We ran DFT (PBEsol) on tetragonal Nb2Ti2C3 [I4/mmm] (using the Ti2W2C3 cell parameters) and found that its density of states within about 0.2 eV of the Fermi level is 0.546 states/eV per atom.